DFT results

[ωB97M-V//PBE0-D3(BJ)] gas-phase reaction HfF(OH)3 → Hf(OH)3 + F (remark: not checked against measurements): bond dissociation enthalpy at 298 K = 664.9 kJ/mol, Gibbs energy of reaction at 298 K and 1 bar = 627 kJ/mol, Gibbs energy of reaction at 500 K and 1 bar = 602 kJ/mol, Gibbs energy of reaction at 700 K and 1 bar = 577 kJ/mol
[ωB97M-V without VV10//ωB97X-D3(BJ)] gaseous Se(SiH3)Cl, name: chloro(silyl)selenium: dipole moment = 1.75 D
[HSE06-D3(BJ)//r²SCAN+rVV10] β-ZrF4(100) with one added ZrF4 unit, reaction Zr* + NH3(g) → Zr(NH3)* at the added Zr atom (originally bonded to 6 F), 1.54 nm² cell (remark: not checked against measurements): reaction energy of the ligand's uptake = -1.53 eV
[r²SCAN+rVV10] BH3 on an initially clean (110) surface of RuAl, coverage 1.00 per nm², intact (remark: this method missed its lab check; partly dissociated, with a bond stretched by over 18%; counts from the monomer, though the vapour can be largely dimers): adsorption energy (negative if bound) = -2.91 eV
[RPBE//rev-vdW-DF2] reaction 3 RhSi(s) + SiH4(g) → Rh3Si4(s) + 2 H2(g) (remark: not checked against measurements): electronic reaction energy = -0.06 eV, reaction free energy with each gas at 1 bar (200 °C) = -0.58 eV, reaction free energy with each gas at 1 bar (300 °C) = -0.67 eV, reaction free energy with each gas at 1 bar (400 °C) = -0.77 eV
[scalar-relativistic LDA] an isolated pair of neutral Kr and Ru atoms, lowest electronic state found, relative to the separate atoms (remark: not checked against measurements): interaction energy (1.4 Å apart) = 30.42 eV, interaction energy (1.5 Å apart) = 19.50 eV, interaction energy (1.6 Å apart) = 12.41 eV, interaction energy (1.8 Å apart) = 4.569 eV, interaction energy (2 Å apart) = 1.357 eV, interaction energy (2.2 Å apart) = 0.192 eV
[rev-vdW-DF2] hydrogen abstraction from CH3CH2OH* by acac*, yielding CH3CH2O* and Hacac*, on Mo(110), Hacac: acetylacetone (enol), acac: acetylacetonate: O-H distance in the transition state (breaking bond) = 1.40 Å, O-H distance in the transition state (forming bond) = 1.13 Å, magnitude of the transition state's imaginary frequency (rigid slab) = 686 cm-1, net Bader charge on the adsorbate in the transition state = -1.82 e, zero-point correction to the forward barrier = -0.10 eV
[ωB97M-V//ωB97X-D3(BJ)] MnI(CO)⁻ formation from gaseous MnI(CO)2 by electron-induced dipolar dissociation with loss of CO⁺ (remark: not checked against measurements; spin-contaminated): thermochemical threshold energy at 0 K = 13.62 eV
[HSE06 ΔSCF] HfSiO4 layer on the (001) surface of silicon, Si atom (bonded to 4 O at 1.60 to 1.64 Å; 5.9 Å into the amorphous HfSiO4 from the interface) in a stack (remark: atoms' shifts narrowly missed their lab check; one small model of the interface; the frozen core made Si's shifts 12% too large in test molecules; includes this model's interface dipole): core-level Si 2p binding-energy shift (relative to the mean line inside the Si) = 3.39 eV
[DFT-r2SCAN] a-In–Ga–Zn–O with cation ratio In:Ga:Zn = 10:1:1, O atom (bonded to 3 In; 2.70 Å from the defect) (the higher in shift of 2 such) at an O vacancy (charge 0; the missing O was bonded to 3 In; nearest metals In at 1.8 Å, In at 2.3 Å, In at 2.3 Å, In at 3.1 Å and In at 3.6 Å) (remark: not checked against measurements; a learned potential made the glass; it may ionize in a larger cell; with the core hole its sign may differ): initial-state O 1s binding-energy shift (relative to its element's mean in the defect-free film) = 0.55 eV, initial-state O 1s binding-energy shift (relative to the same atom without the defect) = 0.03 eV
[ωB97M-V//ωB97X-D3(BJ)] gaseous TaCl3(OEt)⁻, singlet, anion of: trichloro(ethoxo)tantalum (remark: spin-contaminated): electronic energy of the triplet relative to the singlet = 0.23 eV
[r²SCAN on r²SCAN+rVV10 geometries] polar orthorhombic Pca2₁ HfO2 with a proton bound to O at the 180° domain wall on (010), with the tetragonal pattern reversed and the polar layers in register, which is locally Pbca, charge +1, defect at (0.25, 0.75, 0.25) of the non-polar parent's cell, 3-fold O site, one defect per 53 Å² of wall, wall moving with oxygen crossing the cation plane (remark: not checked against measurements; uncorrected for its images' field, which can attract the wall): barrier for the wall to step through the defect (easier direction) = 0.821 eV, barrier for the wall to step through the defect (harder direction) = 0.867 eV, highest overall climb for the wall to pass the defect (easier direction) = 0.964 eV, highest overall climb for the wall to pass the defect (harder direction) = 0.981 eV
[DD-PBE0 on HSE06 geometries] alpha-quartz SiO2, pair made of nitrogen replacing oxygen and phosphorus replacing silicon (N_O–P_Si), charge +1, spin 1/2, about C1 symmetry, nucleus: O with 1 P at 1.53 Å and 1 Si at 1.68 Å, 2.53 Å from the atom with the most spin: isotropic ¹⁷O hyperfine coupling a = -4.77 MHz, axial ¹⁷O hyperfine coupling b (A∥ = a + 2b) = -6.12 MHz, quadrupole coupling eQVzz/h of ¹⁷O = -7.41 MHz, net spin on the atom (in its Voronoi cell) = 0.029 electrons
[DFT-r2SCAN] zinc-blende GaAs, nickel replacing gallium (Ni_Ga), net spin 3 μB at charge 0 and 2 μB at charge -1 (remark: this method missed its lab check): transition level above valence band (0/-1) = 0.25 eV, transition level below conduction band (0/-1) = 0.70 eV [lab value: GaAs (F-43m): defect level above the valence band = 0.2 eV (for Ni, acceptor, Ga site, Hall effect and optical)]
[DFT-PBEsol] diffusion of the interstitial H along the Σ5 (001) twist grain boundary in diamond-cubic Si, charge 0 (remark: not checked against measurements): segregation energy from the same defect in bulk Si (negative if bound) = -0.54 eV
[DFT-HSE06] monoclinic HfO2 (No. 14), interstitial tantalum atom (Ta_i), net spin 0 μB at charge +1 and 1 μB at charge 0 (remark: such energies were too low in their lab check): vertical photoionization energy (electron release from charge 0) = 1.91 eV